First-principles data

Within PW91, Mo substituting for Ta in K2TaNbO6 (P4/mmm) (1 in 4) (remark: doubtful) is found to have a M_tot per cell of 0.333 μB and a largest local magnetic moment (spin contribution) of 0.107 μB.
Within PBE+D3(BJ), a Br dopant on a S site (BrS) (site 1 of 4) in hexagonal AlS (P63mc) (1/24 substitution) (remark: doubtful) is found to have a M_tot per cell of 0.370 μB and a largest local magnetic moment (spin contribution) of 0.013 μB.
A Se dopant on a F site (SeF) in fluorite CaF2 (1/16 substitution) was studied in DFT-PBE, where its M_tot per cell equals 1 μB and its largest local magnetic moment (spin contribution) equals 0.796 μB.
Within DFT (LDA), a Cl dopant on an O site (ClO) (site 1 of 4) in monoclinic AlTaO4 (C2/m) (1/24 substitution) is found to have a M_tot per cell of 1 μB and a largest local magnetic moment (spin contribution) of 0.351 μB.
Within DFT-PBEsol, a F dopant on an O site (FO) in cubic TiO2 (Fd-3m) (25% F doping) (remark: doubtful) is found to have a M_tot per cell of 0.001 μB and a largest local magnetic moment (spin contribution) of 0.000 μB.
Within PBE+D3(BJ), a neutral Bi vacancy (site 2 of 5) in Bi5SbTe6 (P3m1) (36-atom cell) (remark: doubtful) is found to have a M_tot per cell of 0.905 μB.
A Cl dopant on a Se site (ClSe) in rhombohedral CuCNSe (R3m) (1/8 substitution) was studied in DFT-PBEsol (remark: doubtful: the moment doesn't fit the electron count, so bands are partly filled on this k-mesh), where its M_tot per cell equals 0.555 μB and its largest local magnetic moment (spin contribution) equals 0.041 μB.
Within WC, a N dopant on an O site (NO) in 2H-AgGaO2 (25% N doping) is found to have a M_tot per cell of 0.976 μB and a largest local magnetic moment (spin contribution) of 0.374 μB.
A Cd dopant on a Bi site (CdBi) (site 1 of 2) in rhombohedral ScBi2AlO6 (R3) (25% Cd doping) was studied in DFT-PBE (remark: doubtful: a missing or small moment may come from starting with too little spin, or none), where its M_tot per cell equals 0.000 μB and its largest local magnetic moment (spin contribution) equals 0.000 μB.
Within SCAN, a neutral Kr interstitial in LaCeCl6 (P-6) (24-atom cell) is found to have a M_tot per cell of 3 μB and a largest local magnetic moment (spin contribution) of 0.982 μB.
A neutral As vacancy (VAs) (site 1 of 4) in rhombohedral Al5PAs4 (R3m) (40-atom supercell) was studied in DFT (LDA) (remark: doubtful: the moment doesn't fit the electron count, so bands are partly filled on this k-mesh), where its M_tot per cell equals 0.739 μB and its largest local magnetic moment (spin contribution) equals 0.162 μB.
Within DFT-PBE, a neutral In vacancy (VIn) in CuPt-ordered InAlP2 (28-atom supercell) (remark: doubtful: the moment doesn't fit the electron count, so bands are partly filled on this k-mesh) is found to have a M_tot per cell of 1.195 μB and a largest local magnetic moment (spin contribution) of 0.322 μB.